Calculated properties

PBEsol predicts that the neutral point defect Vac_Ge (next to 4 Ge) in C1 Ge7 (P-43m) (32-site supercell) has an average outward movement of the atoms coordinating the defect site of -0.411 angstrom and a max. displacement of host atoms of 0.461 angstrom. PBEsol predicts that a neutral Hf vacancy in HfZrSe4 (I-4m2) (30-atom cell) has an average outward movement of the atoms coordinating the defect site of 0.012 angstrom and a max. displacement of host atoms of 0.192 angstrom. PBE+D3(BJ) predicts that a neutral Pt vacancy (next to 4 S and 2 Se) in Pt3S2Se4 (C2/m) (27-atom cell) has an average outward movement of the atoms coordinating the defect site of 0.058 angstrom and a max. displacement of host atoms of 0.273 angstrom. LDA gives the neutral point defect Vac_P in Ba2 Cl1 P1 (R-3m) (28-site supercell) an average outward movement of the atoms coordinating the defect site of 0.054 angstrom and a max. displacement of host atoms of 0.057 angstrom. PBE predicts that a neutral Ge-on-Si antisite in Ge3Si (R-3m) (72-atom cell) has an average outward movement of the atoms coordinating the defect site of 0.044 angstrom and a max. displacement of host atoms of 0.046 angstrom. PBE predicts that the neutral point defect Vac_O (next to 3 Cd and 1 Mg) in ordered Mg0.5Cd0.25Zn0.25O (P3m1) (32-site supercell) has an average outward movement of the atoms coordinating the defect site of -0.039 angstrom and a max. displacement of host atoms of 0.638 angstrom. PBEsol gives the neutral point defect Vac_Mg (10-fold site) in Al1 Mg4 Sb1 (R-3m) (24-site supercell) an average outward movement of the atoms coordinating the defect site of -0.043 angstrom and a max. displacement of host atoms of 0.110 angstrom. r2SCAN gives a neutral Ge vacancy in Ge2SiC (P-4m2) (32-atom cell) an average outward movement of the atoms coordinating the defect site of -0.092 angstrom and a max. displacement of host atoms of 0.546 angstrom. PBEsol gives the neutral point defect Al_Ni (9-fold site) in Al1 Ni1 Y1 (P-62m) (27-site supercell) an average outward movement of the atoms coordinating the defect site of 0.073 angstrom and a max. displacement of host atoms of 0.124 angstrom. r2SCAN gives the neutral point defect Vac_K in Hg2 K1 (Imma) (24-site supercell) an average outward movement of the atoms coordinating the defect site of -0.043 angstrom and a max. displacement of host atoms of 0.131 angstrom. PBE gives the neutral point defect Vac_La in Al1 La1 O3 (I4/mcm) (40-site supercell) an average outward movement of the atoms coordinating the defect site of 0.091 angstrom and a max. displacement of host atoms of 0.293 angstrom. PBEsol predicts that the neutral point defect Be_Ni in Be1 Ni2 Ti1 (P4/mmm) (32-site supercell) has an average outward movement of the atoms coordinating the defect site of 0.035 angstrom and a max. displacement of host atoms of 0.060 angstrom.